Computed values

When A15 V$_{3}$Ga is calculated with r2SCAN+D3, the spin moment of V is 1.10 μB.

When Heusler Ru$_{2}$VSi is calculated with rVV10, the spin moment of V is 0.79 μB.